Compound & System & Functional & Remark & Ga 2p core-level shift (CLS) from the mean Ga binding energy in the pristine film [eV] \\
\hline
amorphous InGaZnO4 (cooled at 270 K/ps) & Ga atom (neighbours O at 1.81, 1.89, 1.95 and 2.17 Å; H at 1.58 Å; nearest metal Zn at 2.88 Å; 1.58 Å from the defect) at interstitial H (charge -1; as H on metal; nearest metals Ga at 1.6 Å, Ga at 2.2 Å, In at 2.2 Å, Ga at 2.8 Å and Zn at 3.0 Å) & LAK ΔSCF on r2SCAN geometries & not checked against measurements; a learned potential made the glass; usually not the lowest form at this charge; without the cell's charged background, about 0.2 eV higher per unit of positive charge & -0.30 \\